First-principles data

We ran DFT (PBEsol) on Ba3SrTe4 (space group Pm-3m) (-1% uniaxial strain along [110]) and found that its hole effective mass (harmonic mean over directions) is 0.351 mₑ, its strain energy is 0.470 meV atom⁻¹ and its tension-positive uniaxial stress is -0.370 GPa.

When KAsF$_{6}$ (space group #148) is calculated with r2SCAN meta-GGA (remark: doubtful), the hole effective mass (harmonic mean over directions) is 8.249 mₑ.